DFT results

At the HSE03 level, C4 Hf2 Ti1 W1 [No. 160] shows a DOS within ~0.4 eV of EF of 0.194 states/eV per atom. At the HSE12 level, Ge3 Ru1 V12 [No. 47] shows a DOS within ~0.4 eV of EF of 0.564 states/eV per atom. According to PBEsol+DMFT, a sheet of WVS4 [Pmma] (1 layer) has a highest long-lived on-site d-electron moment in the paramagnetic (PM) phase of 0.323 Bohr magnetons, an instantaneous d-shell moment (maximum over sites) of 1.802 Bohr magnetons and a quasi-particle mass in units of the bare band mass of 1.243. At the hybrid DFT (HSE06) level, neutral V_O in Bi1 Cu7 O12 [No. 204] (supercell of 40 atoms) shows a DOS within ~0.4 eV of EF of 0.241 states/eV per atom. According to DFT (PBEsol), the (001) surface of Sr2Ga3 [Cmcm] (8.6 Å film) has a DOS within ~0.2 eV of EF of 0.799 states/eV per atom. According to WC, Nb_Zr (site 1 of 2) in Mo1 Ru2 Si3 Zr3 [No. 8] (1 in every 9 substituted) (remark: doubtful: it includes the strain energy of another functional's geometry) has a substitutional energy of 0.7 eV. According to DFT (PBEsol), the (11-20) surface of LiCrSe2 [R-3m] (14.6 Å film) has a magnetization M of 0.8 μB/atom. At the SOGGA level, S_Br (site 2 of 5) in Br9 Cs1 Hf2 [No. 13] (1 in every 36 substituted) shows a computed energy separation between the highest filled and lowest empty states of 0.605 eV. According to DFT (r2SCAN), Hf4CuS8 [I-4m2] has an a-axis length of 7.288 Å and a c-axis lattice parameter of 10.31 Å. According to DFT (PBEsol), Sc2NbB6 [P6/mmm] has a bulk elastic modulus of 237 GPa. According to hybrid DFT (HSE06), Br2 Cl4 Mn1 Tl2 [No. 139] has a magnetization M of 0.3 μB/atom. At the SevenNet-0 (machine-learned potential) level, the (10-10) surface of ZrPdSn [P63/mmc] (12.1 Å film) shows a surface energy γ of 1.3 J m⁻².